When the H interstitial (Hᵢ) in InGaN₂ [Pmc2₁] (Δμ at the growth limit of lowest defect ΔHf) is calculated with r²SCAN with HSE06 band edges, the E_f(q = +1, EF = E_VBM) is -0.10 eV and the E_f(q = 0, EF = E_VBM) is 1.48 eV.
When a pair made of Mg on the Si site and the H interstitial (Mg_{Si}–Hᵢ) in quartz (SiO₂) [P3₂21] is calculated with PBE0, the (-1/0) acceptor level above the valence band is 2.32 eV.
We ran r2SCAN meta-GGA on a randomly mixed alloy of ScAl₀.₅Mg₀.₅ [Pm-3m] and found that its average nearest-neighbor distance d(Sc–Mg) is 3.04 Å and its average nearest-neighbor distance d(Sc–Al) is 2.98 Å.
We ran r2SCAN meta-GGA on the beta-Na₂CuP₂O₇ (001) surface (outermost layer a half-occupied layer of CuO₂, subsurface O) and found that its perpendicular relaxation of the outermost copper atoms away from the slab's central plane is -1.62 Å.
We ran HSE06 hybrid DFT on Ta migration by the interstitial mechanism in ZnTe [F-43m] (zinc-blende, charge +1, unpaired electrons: 2) (remark: The search reached its limit of time before it had tried every likely hop, so a lower path is likelier than usual) and found that its E_mig for 3D diffusion is 1.35 eV.
When a pair made of In on the Ga site and O on the As site (In_{Ga}–O_{As}) in GaAs is calculated with HSE06 hybrid DFT, the metastable (0/+1) donor level above the valence band is 1.00 eV, the metastable (0/+1) donor level below the conduction band is 0.35 eV, the metastable (-1/0) acceptor level above the valence band is 0.71 eV and the metastable (-1/0) acceptor level below the conduction band is 0.64 eV.
We ran r2SCAN meta-GGA on an isolated Ga solute atom in A15 Mo₃Ge (remark: it replaces Ge; with a chemical potential of -0.62 eV for the replaced atom) and found that its dissolution energy from the elemental solute is -0.84 eV.
When Pm on Ga's site in GaAlO3 [R32] is calculated with r²SCAN with HSE06 band edges (remark: further charges may be stable), the ZPL (e⁻ capture at q = +1) is 4.93 eV, the Franck–Condon relaxation energy on electron trapping by the +1 charge state is 1.41 eV, the mean energy of the phonons coupled to electron capture by a center of charge +1 is 80 meV, the lower-bound estimate of the Huang–Rhys parameter S for electron trapping in charge state +1 is 17.5, the classical barrier for electron capture by multiphonon emission at a center of charge +1 is 2.21 eV and the Eem (radiative e⁻ capture, initial charge +1) is 3.53 eV.
We ran r2SCAN meta-GGA on the Ti₃S₄ (10-10) surface [P6₃/m] (outermost layer Ti, subsurface S) and found that its vacuum work function is 3.58 eV.
We ran r2SCAN meta-GGA on a neutral Pt-site vacancy (V_{Pt}) in CaPtSi [P2₁/c] (platinum-rich environment) and found that its ΔEf without atomic relaxation is 3.09 eV and its Δμ_tot is 0.0 Bohr magnetons.
When the Ca₃NiMnO₆ (10-11) surface [R-3c] (outermost layer O, subsurface CaNi, from the bulk band edges) is calculated with r²SCAN+U, the valence band maximum below the vacuum level is 5.10 eV.
When the GeAsTe₂ (001) surface [Pmmm] (outermost layer GeTe, subsurface AsTe and, on the other side, outermost layer AsTe, subsurface GeTe) is calculated with r²SCAN+rVV10, the γ_avg is 0.39 J/m^2 and the half the trace of the mean surface stress tensor (tensile positive) is 0.4 N/m.
We ran HSE06 hybrid DFT on the CuMg₂InSe₄ (001) surface [Cm] (outermost layer Cu, subsurface Se, from the bulk band edges) and found that its valence band maximum below the vacuum level is 5.04 eV.
When Zr on the La site (Zr_{La}) in La₃AgSiS₇ [P6₃] is calculated with r²SCAN with HSE06 band edges (remark: further charges may be stable), the (0/+1) donor level above the valence band is 2.11 eV and the (0/+1) donor level below the conduction band is 0.69 eV.
We ran r²SCAN with HSE06 band edges on antisite Sr on the Zr sublattice (Sr_{Zr}) in NZP-type SrZr₄(PO₄)₆ (Wyck. 6c, x/a = 0, y/b = 0, z/c = 0.15) (remark: further charges may be stable) and found that its emission FWHM at 300 K for electron capture in charge state -1 is 0.88 eV.
When the SrPdAgGe₂ (001) surface [I-4m2] (outermost layer a half-occupied layer of Sr, subsurface Ge) is calculated with r2SCAN meta-GGA, the surface formation energy is 1.07 J/m^2.